Simulation summary

At the r²SCAN level, an O atom (bonded to 3 In; to 3 In and 1 Zn without the defect; 3.64 Å from the defect) at an O vacancy (charge +2; the missing O was bonded to 2 In and 1 Zn; nearest metals In at 2.0 Å, In at 2.1 Å, Zn at 2.8 Å, Zn at 3.5 Å and Ga at 3.6 Å) in InGaZnO4 in the amorphous phase (remark: not checked against measurements; a learned potential made the glass; includes a lasting rearrangement of the glass; without the cell's charged background, about 0.2 eV higher per unit of positive charge; with the core hole its sign may differ) shows an initial-state ΔBE(O 1s) vs. the O mean in the defect-free film of -0.34 eV and an initial-state O 1s core-level shift (CLS) from the same atom's binding energy in the pristine structure of -0.12 eV.
According to r²SCAN, an O atom (bonded to 4 Zn; 3.34 Å from the defect) at an O vacancy (charge +2; the missing O was bonded to 1 Ga and 3 Zn; nearest metals Ga at 2.1 Å, Zn at 2.2 Å, Zn at 2.4 Å, Zn at 3.1 Å and Zn at 3.1 Å) in amorphous Ga-Zn oxide (Ga:Zn = 1:2) (remark: not checked against measurements; a learned potential made the glass; without the cell's charged background, about 0.2 eV higher per unit of positive charge; with the core hole its sign may differ) has an initial-state ΔBE(O 1s) vs. the O mean in the defect-free film of 0.02 eV and an initial-state O 1s core-level shift (CLS) from the same atom's binding energy in the pristine structure of -0.11 eV.
According to r²SCAN, an O atom (bonded to 3 In and 1 Ga; 3.65 Å from the defect) at an O vacancy holding two H (charge +2; as one H on metal and a hydroxyl; the missing O was bonded to 3 In; nearest metals In at 2.1 Å, In at 2.5 Å, Zn at 2.8 Å, In at 2.9 Å and Zn at 3.4 Å) in non-crystalline In–Ga–Zn oxide with [In]:[Ga]:[Zn] = 4:2:3 (remark: not checked against measurements; a learned potential made the glass; without the cell's charged background, about 0.2 eV higher per unit of positive charge; with the core hole its sign may differ) has an initial-state ΔBE(O 1s) vs. the O mean in the defect-free film of 0.06 eV and an initial-state O 1s core-level shift (CLS) from the same atom's binding energy in the pristine structure of -0.21 eV.
According to r²SCAN, an O atom (neighbours Ga at 1.89 Å (which has 5 O), Zn at 1.97 Å (4 O), Zn at 2.08 Å (5 O), In at 2.18 Å (5 O)) in non-crystalline In–Ga–Zn oxide with [In]:[Ga]:[Zn] = 1:1:2 (pristine structure from quench run 4) (remark: not checked against measurements; a learned potential made the glass) has an initial-state ΔBE(O 1s) vs. the O mean in the defect-free film of -0.51 eV.
According to r²SCAN, an O atom (bonded to 1 Ga and 3 Zn; 3.62 Å from the defect) at interstitial H (charge +1; as a hydroxyl; nearest metals Ga at 2.4 Å, Ga at 2.4 Å, Zn at 2.4 Å, Ga at 2.7 Å and Zn at 2.8 Å) in amorphous In-Ga-Zn oxide (In:Ga:Zn = 1:2:1) (remark: not checked against measurements; a learned potential made the glass; without the cell's charged background, about 0.2 eV higher per unit of positive charge; with the core hole its sign may differ) has an initial-state ΔBE(O 1s) vs. the O mean in the defect-free film of -0.08 eV and an initial-state O 1s core-level shift (CLS) from the same atom's binding energy in the pristine structure of 0.18 eV.
According to r²SCAN, an O atom (bonded to 3 In and 1 Zn; 2.39 Å from the defect) at an O vacancy (charge +2; the missing O was bonded to 3 In and 1 Zn; nearest metals In at 2.2 Å, In at 2.6 Å, Zn at 2.7 Å, In at 2.7 Å and In at 3.3 Å) in non-crystalline In–Ga–Zn oxide with [In]:[Ga]:[Zn] = 2:1:1 (remark: not checked against measurements; a learned potential made the glass; includes a lasting rearrangement of the glass; without the cell's charged background, about 0.2 eV higher per unit of positive charge; with the core hole its sign may differ) has an initial-state ΔBE(O 1s) vs. the O mean in the defect-free film of 0.57 eV and an initial-state O 1s core-level shift (CLS) from the same atom's binding energy in the pristine structure of 0.30 eV.
According to r²SCAN, an O atom (bonded to 1 Ga and 2 Zn; 3.94 Å from the defect) at interstitial H (charge -1; as H on metal; nearest metals Ga at 1.6 Å, Zn at 2.0 Å, Zn at 2.8 Å, Zn at 2.9 Å and Zn at 3.1 Å) in amorphous Ga-Zn oxide (Ga:Zn = 1:5) (remark: not checked against measurements; a learned potential made the glass; usually not the lowest form at this charge; includes a lasting rearrangement of the glass; without the cell's charged background, about 0.2 eV higher per unit of positive charge; with the core hole its sign may differ) has an initial-state ΔBE(O 1s) vs. the O mean in the defect-free film of -0.12 eV and an initial-state O 1s core-level shift (CLS) from the same atom's binding energy in the pristine structure of 0.04 eV.
According to r²SCAN, an O atom (bonded to 1 In and 2 Ga; 2.56 Å from the defect) at interstitial H (charge -1; as H on metal; nearest metals In at 1.8 Å, Zn at 2.2 Å, Zn at 2.9 Å, Zn at 2.9 Å and Ga at 3.1 Å) in non-crystalline In–Ga–Zn oxide with [In]:[Ga]:[Zn] = 1:3:2 (remark: not checked against measurements; a learned potential made the glass; usually not the lowest form at this charge; includes a lasting rearrangement of the glass; without the cell's charged background, about 0.2 eV higher per unit of positive charge; with the core hole its sign may differ) has an initial-state ΔBE(O 1s) vs. the O mean in the defect-free film of 0.03 eV and an initial-state O 1s core-level shift (CLS) from the same atom's binding energy in the pristine structure of 0.13 eV.
According to r²SCAN, an O atom (bonded to 1 In and 3 Zn; 3.02 Å from the defect) at an O vacancy holding one H (charge +1; as H on metal; the missing O was bonded to 2 In and 2 Zn; nearest metals In at 2.1 Å, Zn at 2.2 Å, In at 2.5 Å, Zn at 2.7 Å and Zn at 2.7 Å) in indium zinc oxide (amorphous, 1 In per 3 Zn) (remark: not checked against measurements; a learned potential made the glass; without the cell's charged background, about 0.2 eV higher per unit of positive charge; with the core hole its sign may differ) has an initial-state ΔBE(O 1s) vs. the O mean in the defect-free film of 0.19 eV and an initial-state O 1s core-level shift (CLS) from the same atom's binding energy in the pristine structure of 0.04 eV.